Computed values

r2SCAN+rVV10 predicts that a surface Al atom (bonded to 6 Al, and to 2 Co of the adsorbate; 0.7 Å above the adsorbate-free surface's top heavy atom) beside the adsorbed product of the step CCTBA → CO* + C11H10Co2O5* (CCTBA dissociates at its Co-C bond) on bare (111)-oriented aluminum surface (adsorbed at an areal density of 0.91/nm²) (remark: the product may have lower forms) has a shortest Al–Al bond length of 2.82 angstrom, a longest Al–Al bond of 2.93 angstrom, a shortest surface–adsorbate Al–Co distance of 2.81 angstrom and a maximum Al–Co bond distance to the adsorbate of 2.86 angstrom.